Calculated properties

Within rev-vdW-DF2, an ordered monolayer of the sulfonic acid C4H10O3S (R-SO3H → RSO3* + ½ H2, R = butyl) on (0001) face of bare cobalt (coverage 4.76 molecules nm⁻², 1 per surface cell) (remark: not checked against measurements; uncertain by about 0.2 μB) is found to have an adsorbate-induced shift in the spin moment of the FM slab of 0.1 μB per molecule.